DFT results

Ti<sub>4</sub>NbGa<sub>3</sub> in No. 139 by hybrid DFT (HSE06) (remark: doubtful: it includes the strain energy of another functional's geometry) => heat of formation -0.4 eV atom⁻¹
CrTa<sub>4</sub>NbB<sub>6</sub> in No. 10 by DFT-PBEsol => bulk elastic modulus 261 GPa
Ta<sub>2</sub>CoPt<sub>2</sub>CuAl<sub>2</sub> in No. 115 by DFT (LDA) => net magnetization 0.1 μB per atom
TaW<sub>3</sub>Se<sub>5</sub>Te<sub>3</sub> in No. 156 by hybrid DFT (HSE06) (remark: doubtful: it includes the strain energy of another functional's geometry) => heat of formation -0.2 eV atom⁻¹
KV<sub>2</sub>S<sub>2</sub>O in No. 123 by DFT (r2SCAN) => cell volume per atom 18 Å^3/atom
Cs<sub>2</sub>Rh<sub>2</sub>NiS<sub>4</sub> in No. 8 by DFT-PBEsol => ΔE relative to the Fmmm configuration -10.73 meV atom⁻¹
NaGaTe2 in P-4m2, under biaxial strain of -1% in the (001) plane by hybrid DFT (HSE06) => absorption edge at α = 10 μm⁻¹ 3.080 eV, optical reflectivity at a wavelength of 589 nm 20.44 %, n(589 nm) 2.640, extinction coefficient at 589 nm 0.157, n(193 nm) 2.147, extinction coefficient at 193 nm 1.944
Au<sub>2</sub>Se in No. 224 by TM => hole eff. mass (directional harmonic avg.) 0.613 m0
YPdP in No. 187 by DFT-PBEsol => lowest optical phonon frequency at Γ (imaginary shown as negative) 92.31 cm⁻¹
NaLiZnTe<sub>2</sub> in No. 156 by hybrid DFT (HSE06) => calculated VBM–CBM gap 1.8 eV
Tl2Cu3Se4 in Fmmm by hybrid DFT (HSE06) (remark: doubtful: it includes the strain energy of another functional's geometry) => heat of formation -0.1 eV atom⁻¹
ScU<sub>3</sub>Cu<sub>8</sub>Si<sub>8</sub> in No. 107, +4.5% (001) biaxial strain by MACE-MPA-0 (machine-learned potential) => cell volume per atom 16 Å^3/atom